When Au-site Ag in NiAu<sub>2</sub> [No. 139] (1 in 18) is calculated with DFT-PBEsol, the D(E) averaged from about 0.4 eV below to about 0.4 eV above E<sub>F</sub> is 1.166 states/eV per atom.
We ran r2SCAN+SOC on the (101) surface of Rh5Cu [P4/mmm] (7.8 Å film) (remark: doubtful: it includes the strain energy of another functional's geometry) and found that its surface energy σ is 2.4 J m-2.
When a neutral P-on-Al antisite defect (next to 1 As and 3 P) in ordered Ga<sub>0.25</sub>Al<sub>0.75</sub>P<sub>0.75</sub>As<sub>0.25</sub> [No. 38] (32-atom cell) is calculated with hybrid DFT (HSE06), the calculated widest band gap in the vicinity of the Fermi level is 0.780 eV and the calculated electronic gap between occupied and empty levels is 0.312 eV.
When Rb<sub>2</sub>NbCl<sub>4</sub>Br<sub>2</sub> [No. 139] is calculated with vdW-DF-cx, the cell volume per atom is 28 Å³ per atom.
We ran DFT (r2SCAN) on a neutral In-on-Ga antisite defect (site 1 of 2) in ordered In<sub>0.5</sub>Ga<sub>0.5</sub>Sb [No. 160] (32-atom cell) and found that its average outward movement of the atoms coordinating the defect site is 0.109 Å and its max. displacement of host atoms is 0.114 Å.
We ran DFT-PBEsol on Li<sub>2</sub>TlAsSeS<sub>3</sub> [No. 8] and found that its crystallographic density D<sub>x</sub> is 4.364 g/cm^3, its mean nearest-neighbour distance is 2.396 Å, its cell length a is 8.015 Å, its b-axis length is 9.341 Å, its cell length c is 6.164 Å and its interaxial angle β in the conventional cell is 129.4 deg.
We ran WC on GaAl2AsSb2 [Cm] and found that its harmonic mean of the directional hole effective masses is 0.140 m_0.
We ran SCAN+rVV10 on Te-site Br (12-fold site) in keithconnite (Pd<sub>20</sub>Te<sub>7</sub>) (1 in 14) (remark: doubtful: it includes the strain energy of another functional's geometry) and found that its substitution energy E<sub>sub</sub> is 1.7 eV.
We ran hybrid DFT (HSE06) on Cl-site Se in a sheet of ZrBrCl (25% Se) and found that its calculated electronic gap between occupied and empty levels is 0.644 eV, its total spin magnetic moment of the cell is 1 μB and its maximum site-projected spin moment is 0.410 μB.
When O-site N (3-fold site) in BaV<sub>3</sub>O<sub>8</sub> [No. 148] (1 in 24) is calculated with DFT (r2SCAN), the substitution energy E<sub>sub</sub> is 3.5 eV.
When a neutral vacancy on the Sn sublattice (4-fold site) in TiSn<sub>2</sub> [No. 70] (36-atom cell) is calculated with DFT (r2SCAN), the average outward movement of the atoms coordinating the defect site is 0.027 Å and the max. displacement of host atoms is 0.305 Å.
We ran PET-OMAD-S (machine-learned potential) on Se-site P in ZnSe [No. 136] (1 in 16) and found that its substitution energy E<sub>sub</sub> is 1.5 eV.